According to r2SCAN+rVV10, a TiB(001) (Pnma)/NdCd(100) (Pm-3m) stack (remark: the work of separation and contact potential missed their lab checks) has a contact potential difference V_CPD of 0.14 eV.
At the r2SCAN+rVV10 level, P-62m TaN(11-20) on I41/amd Sn(101) shows a contact potential difference V_CPD of 0.93 eV.
According to r2SCAN+rVV10, a Ti3InN(110) (Pm-3m)/Bi2Ru2O7(110) (Fd-3m) stack (remark: the work of separation and contact potential missed their lab checks) has a contact potential difference V_CPD of -1.03 eV.
At the r2SCAN+rVV10 level, Fd-3m LuIr2(111) on Pa-3 PdSb2(111) (remark: the work of separation and contact potential missed their lab checks) shows a contact potential difference V_CPD of -0.66 eV.